First-principles data

r2SCAN+rVV10 gives MnO$_{4}$Tl$_{2}$ [C2/m] a formation energy per atom of -1.25 eV/atom.